| compound | symmetry | system | functional | remark | result |
|---|---|---|---|---|---|
| (100)-oriented In2TiO3 surface | #62 | top layer O, then O and In, from the bulk band edges | r²SCAN+U | - | VBM depth below vacuum 4.92 eV |
| zinc-blende CdTe | - | migration of the Cl interstitial, 1- charge state | RPA+ on HSE06's orbitals | this method missed its lab check | Em (3D) 0.84 eV |
| (110)-oriented V6PtGa surface | #200 | top layer half a plane of V, then 2 V and PtGa | r²SCAN | - | direction-averaged surface stress (tensile positive) 0.4 N/m |
| monoclinic HfO2 | - | Ca–F defect pair (CaHf–FO) | r²SCAN | the host may rearrange around Ca_Hf–F_O(+1); the host may rearrange around Ca_Hf(0) | pair binding energy for Ca_Hf⁰ + F_O¹⁺ ⇌ (Ca_Hf-F_O)¹⁺ (energy released on pairing) 0.45 eV |
| (10-14)-oriented rhombohedral perovskite LaNiO3 surface | - | top layer O, then LaNiO | r²SCAN | - | outward displacement of the outermost O atoms relative to the slab centre -0.22 Å |
| SnO2 | P42/mnm | As migration by the interstitial mechanism, rutile, charge +5 | HSE06 | - | [0 0 1] migration barrier 0.95 eV |
| SiSeS | #14 | F dopant on a S site (FS) | r²SCAN+rVV10 with HSE06 band edges | - | ZPL (e⁻ capture at q = +1) 2.15 eV; lattice reorganization energy λ (e⁻ capture, initial q = +1) 1.36 eV; mean phonon energy ħω for electron capture at q = +1 14 meV; lower bound on the electron–phonon coupling strength (Huang–Rhys S) for electron capture at defect charge +1 96.8; classical barrier for electron capture by multiphonon emission at a center of charge +1 0.11 eV; luminescence band maximum for radiative capture of an electron by the defect with charge +1 0.79 eV |
| V2WO8 | #8 | vanadium self-interstitial | r²SCAN with HSE06 band edges | further charges may be stable | emission FWHM at 300 K for hole capture in charge state +4 0.66 eV |
| Ga2NpF6 | #164 | - | r²SCAN+rVV10 | - | volume per atom 19.8 Å³ per atom |
| (33-1)-oriented Zn2MnTe3 surface | #9 | top layer Zn2MnTe3, then Zn2MnTe3, from the bulk band edges | r²SCAN+rVV10 | - | electron affinity (EA) 3.62 eV |
| calcite-type GaBO3 | R-3c | (10-11) surface, ending in half a plane of Ga over O, from the bulk band edges | r²SCAN | - | VBM depth below vacuum 8.84 eV |
| (001)-oriented yavapaiite-type BaSn(PO4)2 surface | - | top layer half a plane of Ba, then O | r²SCAN | - | outward displacement of the outermost Ba atoms relative to the slab centre -0.34 Å |